DFT results

Crystal & Symmetry & Theory & Remark & Alloy formation enthalpy from the F-43m parent compounds CdSe and HgSe [meV/atom] \\
\hline
ordered Cd$_{0.75}$Hg$_{0.25}$Se & P-43m & hybrid DFT (HSE06) & doubtful: it includes the strain energy of another functional's geometry & 3.350 \\